rutile tin dioxide by PBE -> lattice constant a 4.829 Å, lattice constant c 3.239 Å; vs experiment: a = 4.74, c = 3.19 Å (rutile)
ZrTiGe2Si2(110) surface (F222), 6.6 Å slab by PBEsol -> computed band gap 0.0 eV
AlInGa4N6 (Cmm2) by rVV10 -> volume 12 Å³ per atom
SnSeS (Imma), (110) surface, 10.6 Å film by r²SCAN -> mean distance to the nearest neighbour 2.571 Å, distance between the film's outermost nuclei 8.794 Å, shortest distance between two atoms 2.479 Å
CoPtNi (Imm2), (010) surface, 8.9 Å film by PBEsol -> work function 5.0 eV
Cr2Cl3Br3, sheet by MS2 -> hole mass (harmonic mean over directions) 6.396 m_e, largest spin moment on one atom 2.730 μB
BiSbSeTe2 (R3m) by PBE+D3(BJ) -> volume 31 Å³ per atom
TaVO5 (P2/m) by PBE -> formation energy -2.5 eV per atom
SiO2 (C2221), (110) surface, 8.8 Å film by PBEsol -> electron affinity 4.3 eV; vs experiment: SiO2 (phase not stated): electron affinity 0.9 eV
BaSrTiO4 (I4mm), neutral O vacancy defect (site 1 of 3), 35-atom supercell, referenced to the pure elements by MACE-MPA-0 (machine-learned potential) -> formation energy 4.9 eV
Nb3SeS5 (Cm) by PBE+D3(BJ) -> density 5.053 g/cm³, mean distance to the nearest neighbour 2.476 Å, lattice constant a 5.750 Å, lattice constant b 9.956 Å, lattice constant c 6.241 Å, β of the conventional cell 107.7 °
CoSi2 (P4/mmm), (110) surface, 3.8 Å film by PBEsol -> work function 4.9 eV; vs experiment: CoSi2 (Fm-3m): work function 4.55 eV (polycrystal)
Bi2Sb2S3Te3 (Cm), 2D form, number of layers: 1 by SCAN (remark: doubtful: it includes the strain energy of another functional's geometry) -> formation energy -0.2 eV per atom
TiNbSi4(010) surface (Amm2), 5.3 Å slab by PBEsol -> work function 4.6 eV
YTaMo2W2 (Imm2) by PBEsol -> formation energy 0.1 eV per atom
CdZnS2 (P3m1), (11-20) surface, 3.9 Å film by MACE-MPA-0 (machine-learned potential) -> surface energy 0.2 J/m²
Li5In4(10-10) surface (P-3m1), 8.2 Å slab by PET-OMat-S (machine-learned potential) (remark: doubtful: the cells may differ in a second way, such as a distortion that only some of them made, so their differences needn't come from the stated change) -> surface energy 0.5 J/m²
GeSiCSn(11-20) surface (R3m), 5.7 Å slab by PET-OMAD-S (machine-learned potential) -> surface energy 1.2 J/m²
corundum-type gallium oxide(0001) surface, 4.5 Å slab by PBEsol -> mean distance to the nearest neighbour 1.826 Å, distance between the film's outermost nuclei 2.780 Å, shortest distance between two atoms 1.788 Å
Cs2PdI6 (Fm-3m), Ir substituting for Pd, 1 in 4 by PBEsol -> substitution energy 0.7 eV
WMo(010) surface (Pmm2), 15.6 Å slab by PET-OMAD-S (machine-learned potential) -> surface energy 3.3 J/m²
TiSSe (P63mc), sheet, 2 layers by LDA (remark: doubtful) -> ionization energy 6.4 eV
Rb4TiSe4 (P-43m), neutral Rb interstitial, 36-atom cell by PBEsol -> largest shift of a host atom 0.547 Å
α-tin monoxide, 2D form, 2-layer slab by LDA -> cleavage energy 0.6 J/m²
selenium (P3_121), substitutional Br, sublattice concentration 1/27 by PBEsol (remark: doubtful) -> net spin moment of the cell 0.166 μB, largest spin moment on one atom 0.028 μB
GaAlAsSb (P3m1) by SevenNet-0 (machine-learned potential) -> volume 27 Å³ per atom
titanium dioxide-II (Pbcn), N substitutional on O, sublattice concentration 1/16 by PBEsol -> lattice constant a 4.546 Å, lattice constant b 5.513 Å, lattice constant c 4.901 Å, mean distance from the doped site to its 3 nearest neighbours 2.001 Å, change in volume per atom 0.964 %
HgMgS2, slab model of the (110) surface, approximately 11 Å thick, {100} in cubic notation, with lead replacing the outermost mercury by PBEsol -> mean distance to the nearest neighbour 2.599 Å, height between the outermost atoms 9.309 Å, distance from a replaced site to the nearest atom of the rest of the film 2.747 Å
Zr5HfCN5 (P3m1), S substituting for N (site 1 of 5), 1 in 15 by PBEsol -> density of states within about 0.4 eV of the Fermi level 0.301 states/eV per atom
PtNiAl2 (P21), (100) surface, 9.5 Å film by r²SCAN -> density of states within about 0.2 eV of the Fermi level 0.316 states/eV per atom
ReAg2Cl6 (R-3), 2D form, 2-layer slab by HSE06@PBE -> ionization energy 7.2 eV
GaAlNAs (R3m) by MACE-MPA-0 (machine-learned potential) -> volume 17 Å³ per atom